Ni4Pt3Fe4Mn (Pmmm, orthorhombic), neutral nickel vacancy (next to 6 Fe, 2 Ni and 4 Pt), 48-atom cell, from the pure elements / MACE-MPA-0 (machine-learned potential) / ΔEf 1.65 eV
MgLaGa2Al (I-4m2), neutral Al-on-Mg antisite, 25-atom cell, from the pure elements / OFR2 (remark: doubtful: it includes the strain energy of another functional's geometry) / ΔEf 0.03 eV
Au3CsS2 (P-3m1, trigonal), neutral cesium vacancy, 36-atom cell, from the pure elements / PBEsol (remark: doubtful) / ΔEf 3.25 eV
HfNb3C2N2 (Cm), neutral C vacancy (next to 2 Hf and 4 Nb), 32-atom cell, from the pure elements / r2SCAN / ΔEf 1.34 eV
Nb2TiMoC4 (I-4m2), neutral Nb-on-Ti antisite, 32-atom cell, from the pure elements / SevenNet-0 (machine-learned potential) / ΔEf 1.13 eV
MnAuCu6 (P-6m2), neutral Mn-on-Cu antisite (site 1 of 2), 24-atom cell, from the pure elements / HSE06 (remark: not the ground state; doubtful: it includes the strain energy of another functional's geometry) / ΔEf 0.21 eV
TaNbC2 (P-1), neutral C vacancy (site 1 of 5), 32-atom cell, from the pure elements / r2SCAN / ΔEf 0.61 eV
Rh4PtAl5 (P4/mmm), neutral Al vacancy (site 2 of 3), 40-atom cell, from the pure elements / BLYP (remark: doubtful: it includes the strain energy of another functional's geometry) / ΔEf 0.67 eV
Ga3NiSr (I4mm, tetragonal), neutral gallium vacancy (5-fold site), 25-atom cell, from the pure elements / BEEF-vdW (remark: doubtful: it includes the strain energy of another functional's geometry) / ΔEf 1.29 eV
Ca4LuB3O10 (Cm), neutral O vacancy (site 5 of 6), 36-atom cell, from the pure elements / r²SCAN+D4 / ΔEf 6.73 eV
Na2BiSbTe4 (P2/m), neutral Sb-on-Bi antisite, 32-atom cell, from the pure elements / PET-OMat-S (machine-learned potential) / ΔEf 0.32 eV
CaCs2Se2 (C2/c, monoclinic), neutral oxygen interstitial, 30-atom cell, from the pure elements / N12 (remark: doubtful: it includes the strain energy of another functional's geometry) / ΔEf -1.45 eV
RhBa6Sb2 (P31m, trigonal), neutral carbon interstitial, 27-atom cell, from the pure elements / vdW-DF-C09 (remark: doubtful: it includes the strain energy of another functional's geometry) / ΔEf 0.50 eV
GaIn7As7Sb (Cm, monoclinic), neutral arsenic vacancy (site 4 of 5), 32-atom cell, from the pure elements / HSE06 (remark: doubtful: it includes the strain energy of another functional's geometry) / ΔEf 2.90 eV
InPd7Sb2As2 (C2/m, monoclinic), neutral arsenic on the palladium site (12-fold site), 48-atom cell, from the pure elements / r²SCAN+D3(BJ) (remark: doubtful: it includes the strain energy of another functional's geometry) / ΔEf 1.51 eV
CuCs5Sb2 (R-3m, rhombohedral), neutral antimony on the copper site, 32-atom cell, from the pure elements / r2SCAN / ΔEf -0.38 eV
TlSbO3 (R-3, rhombohedral), neutral interstitial antimony, 30-atom cell, from the pure elements / TM (remark: doubtful: it includes the strain energy of another functional's geometry) / ΔEf 2.45 eV
RuCr2 (Fd-3m, cubic), neutral ruthenium vacancy, 24-atom cell, Cr-rich / MS2 / ΔEf 4.47 eV
Pb6CdTe7 (I4/mmm), neutral Cd-on-Pb antisite (site 1 of 3), 28-atom cell, from the pure elements / AM05 (remark: doubtful: it includes the strain energy of another functional's geometry) / ΔEf 0.31 eV
Cs2SrCdCl6 (Fm-3m), neutral Sr vacancy, 40-atom cell, from the pure elements / PBEsol / ΔEf 9.26 eV
In4Sb3Se (I-42m), neutral Se vacancy, 32-atom cell, from the pure elements / LDA (remark: doubtful: it includes the strain energy of another functional's geometry) / ΔEf 1.65 eV
Ga4NP2Sb (P3m1), neutral Sb-on-N antisite, 32-atom cell, from the pure elements / PBEsol (remark: doubtful) / ΔEf -0.86 eV
Sc3Si5 (P31m), neutral Si vacancy (3-fold site), 24-atom cell, Sc-rich / vdW-DF-C09 (remark: doubtful: it includes the strain energy of another functional's geometry) / ΔEf 0.00 eV
MgY2SiO6 (R-3), neutral Mg-on-Y antisite, 40-atom cell, from the pure elements / HSE06 (remark: doubtful: it includes the strain energy of another functional's geometry) / ΔEf 6.20 eV
TiRh4Al3 (P4/mmm), neutral Al vacancy (site 3 of 3), 32-atom cell, from the pure elements / PBEsol / ΔEf 2.12 eV
Sc5CSe4 (I4/m, tetragonal), neutral scandium vacancy (6-fold site), 30-atom cell, from the pure elements / PET-MAD-S 1.6 (machine-learned potential) / ΔEf 2.05 eV
In5Co2Zr2Hf2 (P2/m, monoclinic), neutral cobalt on the indium site (next to 1 Co, 4 Hf, 5 In and 2 Zr), 33-atom cell, from the pure elements / HSE06 (remark: doubtful: it includes the strain energy of another functional's geometry) / ΔEf -0.98 eV
Ti3Zr5N4 (Pmm2, orthorhombic), neutral oxygen interstitial, 36-atom cell, from the pure elements / HSE06 (remark: doubtful: it includes the strain energy of another functional's geometry) / ΔEf -4.67 eV
gallium antimonide (GaSb) (P42/mnm, tetragonal), neutral antimony vacancy, 32-atom cell, Ga-rich / PET-OMAD-S (machine-learned potential) / ΔEf 2.37 eV
Ru2YbSi2 (I4/mmm, tetragonal), neutral silicon vacancy, 25-atom cell, from the pure elements / PBEsol / ΔEf 4.49 eV
Ag4Ti3 (I4/mmm, tetragonal), neutral silver vacancy (next to 8 Ag and 6 Ti), 35-atom cell, Ag-rich / AM05 (remark: doubtful: it includes the strain energy of another functional's geometry) / ΔEf 1.69 eV
Ga2ZnPdSr (I-4m2, tetragonal), neutral palladium vacancy, 25-atom cell, from the pure elements / r2SCAN / ΔEf 1.52 eV